Within r²SCAN+rVV10, tetragonal ZnIn₂SnAs₄(211) surface (space group I-4) is found to have an E_surf of 0.8 J m-2.